DFT results

1. bare TiN(100) slab, reaction RuO4 → RuO3* + O* at a full inhibitor layer of HCOOH (bound by HCOOH → CHO2* + ½ H2; 5.6 per nm²), 1.78 nm² cell: r²SCAN+rVV10 (remark: its electronic state is in doubt) Bader charge of the reacting Ti atom at the transition state 2.10 e, Bader charge of the reacting Ru atom at the transition state 1.91 e, Bader charge of the reacting O atom at the transition state -0.99 e